formula & system & functional & remark & result \\
\hline
gaseous CClBr2I & name: dibromochloroiodomethane & PBE0-D3(BJ)//ωB97X-D3(BJ) & not checked against measurements & vertical electron affinity 1.05 eV; adiabatic electron affinity 1.93 eV; anion vertical detachment energy 2.81 eV \\
gaseous CuF(vtms) & name: fluoro(vinyltrimethylsilane)copper & ωB97M-V//ωB97X-D3(BJ) & not checked against measurements & vertical electron affinity 0.04 eV; adiabatic electron affinity 0.55 eV; anion vertical detachment energy 1.04 eV \\
gaseous MoCp2 & name: bis(cyclopentadienyl)molybdenum & PBE0-D3(BJ)//ωB97X-D3(BJ) & not checked against measurements; an electronic state is unsure & vertical electron affinity 0.25 eV \\
gaseous TiI3 & name: titanium triiodide & r2SCAN-D4//ωB97X-D3(BJ) & not checked against measurements; probably a little low, as the bonds to iodine come out too short & vertical electron affinity 1.90 eV; anion vertical detachment energy 2.52 eV \\
gaseous RuF6 & name: ruthenium hexafluoride & B2GP-PLYP-D3(BJ)//ωB97X-D3(BJ) & not checked against measurements & vertical electron affinity 6.12 eV; adiabatic electron affinity 6.50 eV; anion vertical detachment energy 6.54 eV \\
gaseous TaH2 & name: tantalum dihydride & PBE0-D3(BJ)//ωB97X-D3(BJ) & not checked against measurements; a ground state's spin is unsure; not a one-electron transition, so may not be a spectrum's first strong band & vertical electron affinity 0.74 eV; anion vertical detachment energy 0.83 eV \\
gaseous MnF3 & name: manganese trifluoride & CCSD(T)//ωB97X-D3(BJ) & not checked against measurements & vertical electron affinity 2.54 eV; adiabatic electron affinity 3.61 eV; anion vertical detachment energy 5.03 eV \\
gaseous CuF & name: copper monofluoride & r2SCAN-D4//ωB97X-D3(BJ) & not checked against measurements & vertical electron affinity 1.52 eV; adiabatic electron affinity 1.52 eV; anion vertical detachment energy 1.67 eV \\
gaseous GeF3I & name: trifluoroiodogermane & PBE0-D3(BJ)//ωB97X-D3(BJ) & not checked against measurements; probably a little low, as the bonds to iodine come out too short & vertical electron affinity 0.76 eV; anion vertical detachment energy 3.52 eV \\
gaseous MnI2 & name: manganese diiodide & ωB97M-V//ωB97X-D3(BJ) & not checked against measurements; probably a little low, as the bonds to iodine come out too short & vertical electron affinity 1.80 eV; anion vertical detachment energy 1.83 eV \\
gaseous Ir(CO)2 & name: dicarbonyliridium & CCSD(T)//ωB97X-D3(BJ) & not checked against measurements; includes a large, rough spin-orbit shift & vertical electron affinity 1.41 eV \\
gaseous CuF2 & name: copper difluoride & CCSD(T)//ωB97X-D3(BJ) & not checked against measurements & vertical electron affinity 3.39 eV; adiabatic electron affinity 3.42 eV; anion vertical detachment energy 3.68 eV \\
gaseous SiHCl & name: chlorosilylene & B2GP-PLYP-D3(BJ)//ωB97X-D3(BJ) & not checked against measurements & vertical electron affinity 0.93 eV; anion vertical detachment energy 1.25 eV \\
gaseous AlClBr2 & name: dibromochloroaluminium & B2GP-PLYP-D3(BJ)//ωB97X-D3(BJ) & not checked against measurements & vertical electron affinity 0.21 eV; adiabatic electron affinity 1.44 eV; anion vertical detachment energy 2.64 eV \\
gaseous SiCl2I2 & name: dichlorodiiodosilane & CCSD(T)//ωB97X-D3(BJ) & not checked against measurements & vertical electron affinity 0.18 eV; adiabatic electron affinity 1.46 eV; anion vertical detachment energy 2.61 eV \\
gaseous Rh(OH) & name: hydroxorhodium & PBE0-D3(BJ)//ωB97X-D3(BJ) & not checked against measurements; not a one-electron transition, so may not be a spectrum's first strong band & vertical electron affinity 0.94 eV \\